| crystal | symmetry | case | method | remark | highest-frequency Γ mode without LO–TO splitting [cm⁻¹] |
|---|---|---|---|---|---|
| Al3 N4 Sc1 | R3m | biaxial ε<sub>∥</sub> = +1.5%, (0001) plane | r2SCAN | without LO-TO splitting | 819 |
| As1 B4 P2 Sb1 | R3m | - | r2SCAN | without LO-TO splitting | 793 |